First-principles data

| Compound | Method | Remark | Result |
|---|---|---|---|
| P-4m2 InGaP2(100) [zincblende (110)] on P63/mmc InGaO3(11-20) | r2SCAN+rVV10 | - | ideal work of separation 1.16 J m-2; shortest interatomic distance across the interface 2.05 Å; interface dipole potential step ΔV 0.77 eV |
| Rh(001)/Li3PO4(010) | r2SCAN+rVV10 | this method failed a lab check: a work of adhesion's change between two substrates | ideal work of separation 0.82 J m-2; metal–substrate work of adhesion W_a (not exceeding 2σ_metal) 0.82 J m-2; contact angle (CA) 137 ° |
| Mg(0001)/LaB6(111) | r2SCAN+rVV10 | - | ideal work of separation 1.22 J m-2; metal–substrate work of adhesion W_a (not exceeding 2σ_metal) 1.22 J m-2; contact angle (CA) 33 °; vertical distance across the interface 1.80 Å |
| rhombohedral LaAlO3(11-20) deposited on PbSe(110) | r2SCAN+rVV10 | - | ideal work of separation 0.61 J m-2; shortest interatomic distance across the interface 2.48 Å; interface dipole potential step ΔV 0.26 eV |